{"compound": "amorphous InGaZnO4 cooled from the melt at 3 K/ps", "system": "In atom (neighbours O at 2.05, 2.12, 2.18, 2.19 and 2.22 Å; nearest metal Zn at 3.06 Å; 4.6 Å from the defect) at an O vacancy holding one H (charge 0; as H on metal; the missing O was bonded to 3 In; nearest metals In at 2.1 Å, In at 2.1 Å, In at 2.2 Å, Zn at 2.9 Å and Ga at 3.5 Å)", "method": "HSE06 on r²SCAN geometries", "remark": "not checked against measurements; a learned potential made the glass; it may ionize in a larger cell; this method's Ga and In couplings were 30 to 70% too small in two measured radicals; the isotropic part lacks core polarization; this form is never the stable one in HSE06", "isotropic ¹¹⁵In hyperfine coupling [MHz]": 167, "principal ¹¹⁵In hyperfine value (smallest in size) [MHz]": 162, "principal ¹¹⁵In hyperfine value (middle in size) [MHz]": 163, "principal ¹¹⁵In hyperfine value (largest in size) [MHz]": 176}